Simulation summary

hexagonal Ca-Pt-Ga compound CaPtGa (space group #187), (112̄0) surface plane, 4.3 Å slab / HSE / calculated band gap: 0.00 eV
hexagonal Ta₂Nb₃CN₄ (space group #187), B atom occupying a N lattice site (BN) (next to 3 Nb and 3 Ta), on 1 of 16 sublattice sites / HSE / substitution energy E_sub: 3.66 eV
monoclinic In₃Al₅PAs₇ (space group #8), Ge atom occupying an Al lattice site (GeAl) (site 2 of 5), on 1 of 15 sublattice sites / r²SCAN / lattice parameter a: 7.132 Å / unit-cell parameter b: 4.119 Å / c-axis lattice parameter: 27.03 Å / average distance from the dopant site to its 4 nearest neighbors: 2.546 Å / change in cell volume per atom: 0.658 %
tetragonal Ti-V-W compound TiVW (space group #129), (100) surface plane, 10.8 Å slab / DFT-LDA / mean density of states in a window of roughly ±0.2 eV centred on EF: 1.291 states/eV per atom
Ga6Al2P7Sb (space group P1), neutral P vacancy (site 5 of 7), 32-atom cell / MS-B86bl (remark: doubtful: the moment doesn't fit the electron count, so bands are partly filled on this k-mesh) / total magnetization of the cell: 0.777 μB / largest local magnetic moment (spin contribution): 0.116 μB
tetragonal Ru-Co-Al compound Ru₂CoAl₃ (space group #123), neutral Al vacancy (VAl) (8-fold site), pure-element reservoirs, 24-atom supercell / rSCAN (remark: doubtful: it includes the strain energy of another functional's geometry) / energy of formation: 4.65 eV
hexagonal rubidium zinc phosphide (RbZnP) (space group #187), (112̄0) surface plane, 12.2 Å slab / DFT-LDA / electron affinity: 2.50 eV
hexagonal zinc molybdenum nitride (ZnMoN₂) (space group #186), (112̄0) surface plane, 7.2 Å slab / SG4 / electron affinity: 3.80 eV
orthorhombic francium bismuth antimonide (Fr₉Bi₂Sb) (space group #71) / r²SCAN / formation enthalpy: -0.43 eV/atom
orthorhombic Co-Ni-Zn compound CoNi₅Zn₆ (space group #65), (010) surface plane, 5.8 Å slab / SOGGA / mean density of states in a window of roughly ±0.2 eV centred on EF: 0.569 states/eV per atom
orthorhombic tungsten titanium molybdenum selenide (WTiMo₂Se₈) (space group #44), neutral Mo vacancy (VMo), pure-element reservoirs, 24-atom supercell / SG4 (remark: doubtful: it includes the strain energy of another functional's geometry) / energy of formation: 5.07 eV
tetragonal Ag-Cu-Ni-Sn compound Ag₃Cu₂NiSn₂ (space group #115) / BEEF-vdW / mean density of states in a window of roughly ±0.4 eV centred on EF: 0.345 states/eV per atom